DFT results

crystal, symmetry, theory, E_f [eV/atom]
rhombohedral KCu4P2, R-3m, r²SCAN+rVV10, -0.26